| Formula | Method | Remark | Result |
|---|---|---|---|
| amorphous Fe62B28Si10 | r2SCAN meta-GGA | a learned potential made the glass | harmonic c_V at 500 K 0.570 J/g·K; harmonic c_V at 600 K 0.583 J/g·K |
| glassy Sn₀.₇₄In₀.₁₅Zn₀.₁₁O₁.₈₁ | r²SCAN+rVV10 | a learned potential made the glass | harmonic c_V at 500 K 0.445 J/g·K; harmonic c_V at 600 K 0.460 J/g·K |
| glassy Zr₀.₅₈Pb₀.₃₇Ba₀.₀₅O₁.₅₈ | r²SCAN+rVV10 | a learned potential made the glass | harmonic c_V at 500 K 0.365 J/g·K; harmonic c_V at 600 K 0.375 J/g·K |
| glassy Al₀.₆₇Si₀.₁₈Bi₀.₁₅O₁.₅₉ | r²SCAN+rVV10 | a learned potential made the glass | harmonic c_V at 100 K 0.185 J/g·K; harmonic c_V at 150 K 0.297 J/g·K; harmonic c_V at 200 K 0.393 J/g·K; harmonic c_V at 250 K 0.472 J/g·K; harmonic c_V at 300 K 0.534 J/g·K; harmonic c_V at 400 K 0.622 J/g·K |
| glassy Ge₀.₄₉Se₀.₅₁ | r²SCAN+rVV10 | a learned potential made the glass | harmonic c_V at 500 K 0.323 J/g·K; harmonic c_V at 600 K 0.325 J/g·K |
| amorphous Si67B19Al8Ca6 oxynitride with 55% N | r²SCAN+rVV10 | a learned potential made the glass | harmonic c_V at 100 K 0.211 J/g·K; harmonic c_V at 150 K 0.366 J/g·K; harmonic c_V at 200 K 0.506 J/g·K; harmonic c_V at 250 K 0.627 J/g·K; harmonic c_V at 300 K 0.730 J/g·K; harmonic c_V at 400 K 0.888 J/g·K |
| glassy Ge₀.₃Te₀.₂₁S₀.₄₉ | r²SCAN+rVV10 | a learned potential made the glass | harmonic c_V at 500 K 0.374 J/g·K; harmonic c_V at 600 K 0.378 J/g·K |
| amorphous Ge40As10Te43S7 | r²SCAN+rVV10 | a learned potential made the glass | harmonic c_V at 100 K 0.196 J/g·K; harmonic c_V at 150 K 0.228 J/g·K; harmonic c_V at 200 K 0.243 J/g·K; harmonic c_V at 250 K 0.251 J/g·K; harmonic c_V at 300 K 0.255 J/g·K; harmonic c_V at 400 K 0.260 J/g·K |
| amorphous Si93N7 at 2.479 g/cm³ | r²SCAN+rVV10 | a learned potential made the glass | harmonic c_V at 100 K 0.285 J/g·K; harmonic c_V at 150 K 0.447 J/g·K; harmonic c_V at 200 K 0.571 J/g·K; harmonic c_V at 250 K 0.658 J/g·K; harmonic c_V at 300 K 0.719 J/g·K; harmonic c_V at 400 K 0.793 J/g·K |
| glassy SiAlOxNy (Si:Al = 89:11, O:N = 44:56) | r²SCAN+rVV10 | a learned potential made the glass | harmonic c_V at 100 K 0.192 J/g·K; harmonic c_V at 150 K 0.345 J/g·K; harmonic c_V at 200 K 0.484 J/g·K; harmonic c_V at 250 K 0.605 J/g·K; harmonic c_V at 300 K 0.708 J/g·K; harmonic c_V at 400 K 0.862 J/g·K |
| glassy HfZrOxNy (Hf:Zr = 91:9, O:N = 93:7) | r²SCAN+rVV10 | a learned potential made the glass | harmonic c_V at 500 K 0.324 J/g·K; harmonic c_V at 600 K 0.335 J/g·K |
| glassy Ge₀.₄₇Se₀.₅₃ | r²SCAN+rVV10 | a learned potential made the glass | harmonic c_V at 100 K 0.229 J/g·K; harmonic c_V at 150 K 0.274 J/g·K; harmonic c_V at 200 K 0.295 J/g·K; harmonic c_V at 250 K 0.306 J/g·K; harmonic c_V at 300 K 0.312 J/g·K; harmonic c_V at 400 K 0.319 J/g·K |
| glassy SiAlOxNy (Si:Al = 73:27, O:N = 37:63) | r²SCAN+rVV10 | a learned potential made the glass | harmonic c_V at 100 K 0.184 J/g·K; harmonic c_V at 150 K 0.341 J/g·K; harmonic c_V at 200 K 0.485 J/g·K; harmonic c_V at 250 K 0.610 J/g·K; harmonic c_V at 300 K 0.715 J/g·K; harmonic c_V at 400 K 0.869 J/g·K |
| glassy HfZrLaOxNy (Hf:Zr:La = 82:10:8, O:N = 58:42) | r²SCAN+rVV10 | a learned potential made the glass | harmonic c_V at 100 K 0.116 J/g·K; harmonic c_V at 150 K 0.167 J/g·K; harmonic c_V at 200 K 0.208 J/g·K; harmonic c_V at 250 K 0.239 J/g·K; harmonic c_V at 300 K 0.261 J/g·K; harmonic c_V at 400 K 0.290 J/g·K |
| amorphous Sb12Ge11As6Te71 | r²SCAN+rVV10 | a learned potential made the glass | harmonic c_V at 500 K 0.210 J/g·K; harmonic c_V at 600 K 0.210 J/g·K |
| melt-quenched amorphous Fe–B (75 at.% Fe and 25 at.% B) | r2SCAN meta-GGA | a learned potential made the glass | harmonic c_V at 500 K 0.521 J/g·K; harmonic c_V at 600 K 0.531 J/g·K |